DFT results

Task: estimate the r2SCAN result for the 99Ru Mössbauer spectrum of Ti6RuZn5 in Cmmm.
Answer: isomer shift (IS) at the Ru site relative to Ru metal 0.23 mm/s, Ru quadrupole coupling constant -0.13 mm/s, electric field gradient Vzz at Ru -1.70 ×10²¹ V/m² and EFG asymmetry (Ru) 0.85

Q: What does r²SCAN+rVV10 give for AuLa5S4 in C2/m, #12?
A: The volume is 26.2 Å^3/atom.